Relaxed structures from a DFT study of an interstitial O2 molecule in amorphous Ga-Zn oxide (Ga:Zn = 1:1)

They can include metastable forms and reference structures, such as a clean host or a free molecule. Learned potentials proposed many of the starting structures, and made any amorphous part.

A periodic cell (Ga36O92Zn36, charge -2), relaxed in HSE06:
164
Lattice="12.6413 0 0 0 12.6413 0 0 0 12.6413" pbc="T T T"
O 7.948 12.094 0.141
Ga 10.364 2.941 0.272
O 5.628 9.902 0.319
Zn 2.697 5.977 0.518
Zn 8.868 7.839 0.542
O 11.319 4.533 0.584
O 3.819 2.451 0.68
Ga 4.212 11.012 0.854
O 6.057 4.471 1.07
O 8.658 5.433 1.066
Ga 11.526 9.308 1.058
Zn 12.158 0.302 1.211
Zn 7.491 1.123 1.152
O 2.289 7.639 1.326
O 11.011 11.184 1.287
Zn 2.558 1.17 1.45
O 1.264 12.344 1.411
O 10.794 7.574 1.501
O 9.078 2.682 1.56
Zn 6.275 8.368 1.601
Zn 7.229 10.946 1.562
O 8.06 9.141 1.843
Ga 4.737 3.486 1.852
Ga 7.652 4.105 1.992
O 3.37 4.894 2.019
Ga 10.853 5.8 1.967
O 5.531 11.85 2.051
O 0.322 9.456 2.378
O 6.74 2.339 2.526
Ga 1.526 10.92 2.503
O 3.341 10.633 2.561
O 1.316 2.461 2.724
O 0.022 5.731 2.668
Zn 3.561 7.848 2.775
O 8.406 12.178 2.753
Ga 10.184 11.79 2.874
O 11.26 0.662 3.018
O 3.948 5.767 3.011
Zn 10.079 2.228 3.138
Zn 0.773 7.55 3.081
O 3.343 0.816 3.243
Ga 0.632 4.105 3.237
O 5.362 8.21 3.21
O 9.849 4.963 3.295
Ga 4.45 12.061 3.521
O 7.085 4.86 3.624
Zn 8.964 9.111 3.561
O 4.495 3.207 3.718
O 10.438 10.34 3.892
Ga 2.769 2.463 3.997
O 11.747 3.209 4.059
Ga 6.999 1.833 4.257
Zn 8.392 6.082 4.263
O 2.375 7.486 4.323
O 0.954 11.427 4.258
Zn 12.573 1.379 4.406
O 9.633 7.544 4.384
Zn 12.215 10.039 4.405
Zn 7.575 11.588 4.422
O 1.972 4.224 4.526
O 8.854 1.764 4.557
O 7.396 9.736 4.614
O 6.096 0.224 4.706
Ga 5.652 4.341 4.679
Ga 10.662 4.46 4.85
Ga 2.997 5.759 4.777
Ga 6.198 8.411 4.828
O 12.584 8.273 5.019
O 3.805 11.617 5.33
O 1.901 1.484 5.404
Ga 2.029 12.23 5.505
O 6.484 2.961 5.636
O 4.668 5.541 5.619
O 11.61 5.833 5.562
O 7.206 7 5.572
Ga 10.932 7.632 5.635
O 8.953 11.781 5.77
Ga 9.688 0.815 5.908
O 11.5 0.888 5.989
Zn 1.613 8.117 6.131
O 9.381 4.245 6.168
O 5.098 8.481 6.274
Zn 5.223 0.047 6.399
O 2.163 6.094 6.561
Zn 4.12 10.021 6.615
O 10.78 9.372 6.697
Zn 0.32 5.78 6.886
Ga 9.242 10.415 6.925
Zn 7.872 3.059 6.997
Zn 5.371 6.713 7.061
Ga 8.14 7.455 7.113
O 2.335 9.616 7.094
O 9.894 6.94 7.218
O 1.321 12.251 7.209
Zn 2.581 1.975 7.264
O 8.872 1.474 7.397
O 3.664 3.557 7.495
Ga 10.231 5.16 7.546
O 7.945 9.218 7.546
Zn 12.416 0.954 7.664
O 4.3 0.972 7.803
O 5.334 11.103 7.839
O 11.915 4.497 7.907
Ga 3.042 5.173 7.906
O 0.204 7.499 7.944
O 7.045 6.441 8.192
Ga 11.694 8.899 8.255
Ga 1.657 10.808 8.307
O 1.058 2.169 8.391
O 9.444 11.379 8.461
O 4.231 6.338 8.62
Zn 4.923 2.744 8.734
O 6.786 3.333 8.721
Zn 6.451 9.716 8.716
Ga 9.371 0.503 8.891
O 9.262 4.566 8.976
O 0.113 10.214 9.007
Ga 0.469 3.701 9.086
Ga 4.454 12.225 9.056
O 11.024 1.372 9.188
Ga 7.446 4.998 9.18
O 1.792 4.996 9.315
O 2.873 11.442 9.598
Zn 0.965 6.916 9.672
O 10.576 8.715 9.677
Zn 10.37 3.175 9.804
O 5.322 8.572 10.03
Zn 9.38 10.211 10.055
O 8.257 0.957 10.199
Ga 4.006 7.275 10.193
O 5.361 0.162 10.473
O 4.099 2.724 10.512
O 2.34 7.909 10.533
O 7.413 10.209 10.473
O 12.126 3.588 10.617
Zn 7.446 2.608 10.799
Zn 11.712 0.662 10.893
Zn 12.256 10.592 10.874
O 10.587 11.621 10.889
O 7.176 4.922 10.989
O 12.245 6.523 11.022
Zn 7.12 12.264 11.039
Zn 3.07 4.201 11.061
O 0.673 12.233 11.166
Ga 10.97 7.878 11.287
Ga 2.373 11.749 11.441
O 9.322 3.452 11.476
O 9.466 6.814 11.5
Ga 6.329 9.046 11.484
O 4.117 5.96 11.565
Ga 4.7 1.529 11.845
Ga 12.535 4.912 11.85
Ga 8.792 5.219 11.889
O 12.529 9.061 12.097
O 1.637 4.679 12.246
O 6.468 1.854 12.262
Zn 5.901 5.744 12.289
Zn 1.83 8.621 12.314
O 10.002 9.27 12.338
O 2.805 10.274 12.431
O 3.644 0.019 12.489
O 6.762 7.542 12.518
Zn 9.648 11.284 12.516
O 11.351 1.48 12.616
